r2SCAN meta-GGA predicts that TiYSbO<sub>6</sub> (space group P-31c) has a mean phonon frequency ⟨ω⟩ for Y atoms of 163 1/cm, a mean phonon frequency ⟨ω⟩ for Ti atoms of 308 1/cm, a mean phonon frequency ⟨ω⟩ for Sb atoms of 235 1/cm and a mean phonon frequency ⟨ω⟩ for O atoms of 451 1/cm.
r2SCAN meta-GGA predicts that IrRu<sub>3</sub>O<sub>8</sub> (space group Immm) has a mean phonon frequency ⟨ω⟩ for Ru atoms of 259 1/cm, a mean phonon frequency ⟨ω⟩ for Ir atoms of 204 1/cm and a mean phonon frequency ⟨ω⟩ for O atoms of 514 1/cm.
r2SCAN meta-GGA predicts that KH<sub>2</sub>C<sub>10</sub>O<sub>8</sub>S<sub>4</sub> (space group P-1) has a mean phonon frequency ⟨ω⟩ for K atoms of 116 1/cm, a mean phonon frequency ⟨ω⟩ for H atoms of 1295 1/cm, a mean phonon frequency ⟨ω⟩ for C atoms of 863 1/cm, a mean phonon frequency ⟨ω⟩ for O atoms of 492 1/cm and a mean phonon frequency ⟨ω⟩ for S atoms of 328 1/cm.
r2SCAN+rVV10 predicts that AlGa<sub>7</sub>Sb<sub>8</sub> (space group F-43m) has a mean phonon frequency ⟨ω⟩ for Ga atoms of 164 1/cm, a mean phonon frequency ⟨ω⟩ for Al atoms of 285 1/cm and a mean phonon frequency ⟨ω⟩ for Sb atoms of 129 1/cm.
r2SCAN meta-GGA gives La<sub>4</sub>K<sub>5</sub>Si<sub>4</sub>O<sub>16</sub>F (space group I-4) a mean phonon frequency ⟨ω⟩ for K atoms of 152 1/cm, a mean phonon frequency ⟨ω⟩ for La atoms of 135 1/cm, a mean phonon frequency ⟨ω⟩ for Si atoms of 588 1/cm, a mean phonon frequency ⟨ω⟩ for O atoms of 440 1/cm and a mean phonon frequency ⟨ω⟩ for F atoms of 207 1/cm.
r2SCAN meta-GGA predicts that SnHgCu<sub>2</sub>SeS<sub>3</sub> (space group Cm) has a mean phonon frequency ⟨ω⟩ for Cu atoms of 110 1/cm, a mean phonon frequency ⟨ω⟩ for Hg atoms of 57 1/cm, a mean phonon frequency ⟨ω⟩ for Sn atoms of 138 1/cm, a mean phonon frequency ⟨ω⟩ for Se atoms of 152 1/cm and a mean phonon frequency ⟨ω⟩ for S atoms of 251 1/cm.
r2SCAN meta-GGA gives zircon-type praseodymium orthovanadate a mean phonon frequency ⟨ω⟩ for Pr atoms of 144 1/cm, a mean phonon frequency ⟨ω⟩ for V atoms of 429 1/cm and a mean phonon frequency ⟨ω⟩ for O atoms of 423 1/cm.
r2SCAN+rVV10 predicts that CrSe2 (space group P-3m1) has a mean phonon frequency ⟨ω⟩ for Cr atoms of 184 1/cm and a mean phonon frequency ⟨ω⟩ for Se atoms of 143 1/cm.
r2SCAN meta-GGA gives ThNa<sub>2</sub>F<sub>6</sub> (space group P321) a mean phonon frequency ⟨ω⟩ for Na atoms of 174 1/cm, a mean phonon frequency ⟨ω⟩ for Th atoms of 130 1/cm and a mean phonon frequency ⟨ω⟩ for F atoms of 267 1/cm.
r2SCAN meta-GGA predicts that VAgOF<sub>4</sub> (space group P2<sub>1</sub>/c) has a mean phonon frequency ⟨ω⟩ for Ag atoms of 76 1/cm, a mean phonon frequency ⟨ω⟩ for V atoms of 390 1/cm, a mean phonon frequency ⟨ω⟩ for O atoms of 425 1/cm and a mean phonon frequency ⟨ω⟩ for F atoms of 304 1/cm.
r2SCAN+rVV10 predicts that SnIn<sub>2</sub>S (space group I-42d) has a mean phonon frequency ⟨ω⟩ for In atoms of 107 1/cm, a mean phonon frequency ⟨ω⟩ for Sn atoms of 123 1/cm and a mean phonon frequency ⟨ω⟩ for S atoms of 210 1/cm.
r2SCAN meta-GGA gives Cu<sub>2</sub>BS<sub>3</sub> (space group Cc) a mean phonon frequency ⟨ω⟩ for Cu atoms of 145 1/cm, a mean phonon frequency ⟨ω⟩ for B atoms of 544 1/cm and a mean phonon frequency ⟨ω⟩ for S atoms of 308 1/cm.
r2SCAN+U gives VKOF<sub>3</sub> (space group Pnma) a mean phonon frequency ⟨ω⟩ for K atoms of 125 1/cm, a mean phonon frequency ⟨ω⟩ for V atoms of 351 1/cm, a mean phonon frequency ⟨ω⟩ for O atoms of 411 1/cm and a mean phonon frequency ⟨ω⟩ for F atoms of 297 1/cm.
r2SCAN meta-GGA gives ErVO4 (space group I41/a) a mean phonon frequency ⟨ω⟩ for Er atoms of 129 1/cm, a mean phonon frequency ⟨ω⟩ for V atoms of 407 1/cm and a mean phonon frequency ⟨ω⟩ for O atoms of 449 1/cm.
r2SCAN meta-GGA gives Al<sub>2</sub>Ga<sub>2</sub>GeO<sub>8</sub> (space group C2/m) a mean phonon frequency ⟨ω⟩ for Ga atoms of 264 1/cm, a mean phonon frequency ⟨ω⟩ for Al atoms of 416 1/cm, a mean phonon frequency ⟨ω⟩ for Ge atoms of 284 1/cm and a mean phonon frequency ⟨ω⟩ for O atoms of 521 1/cm.
r2SCAN meta-GGA gives lithium magnesium alanate (space group P2<sub>1</sub>/c) a mean phonon frequency ⟨ω⟩ for Li atoms of 267 1/cm, a mean phonon frequency ⟨ω⟩ for Mg atoms of 229 1/cm, a mean phonon frequency ⟨ω⟩ for Al atoms of 246 1/cm and a mean phonon frequency ⟨ω⟩ for H atoms of 1038 1/cm.